Calculated properties

Formula; Symmetry; System; Functional; Remark; Effective mass of electrons [m₀]
Ga5P2As2Sb; I-4m2, #119; -; PBE; -; 0.05
Mg2CaP2O8; R3m, #160; -; PBE; -; 0.43
Zn3Ba3AsPTeO14; P3, #143; -; PBE+D3; -; 0.57
In2TeSe; R3m, #160; nanosheet, 3 ML; PBE+D3(BJ); -; 0.13
Cr2Cl3Br3; -; sheet; RPBE+U; doubtful; 6.67
SnZnMgGeO6; R3, #146; -; PBEsol; -; 0.25
Zn4CdS3Te2; R3m, #160; -; PBE+D3(BJ); -; 0.11
AlInScN3; P3m1, #156; -; PBEsol; -; 0.52
PbBa2As2; Cmc21, #36; -; PBEsol; doubtful: the gap is so narrow that the bands may be inverted; 0.38
delta-GaSe; P63mc; sheet, 2 layers; PBE+D3(BJ); -; 0.14
ScBiSb2Se2Te4; Pm, #6; -; PBE; -; 0.41
Hf2SeS3; Cm, #8; -; LDA; doubtful; 0.48
SnZrSe4; I-4, #82; -; PBE; -; 0.68
MoWTe4; Pmma, #51; nanosheet, 1L; LDA (VWN); -; 0.45
YSc2Al3N6; P2/m; -; r2SCAN; -; 0.34
Rh3LiNa2O6; C2/m, #12; -; PBE; doubtful; 2.19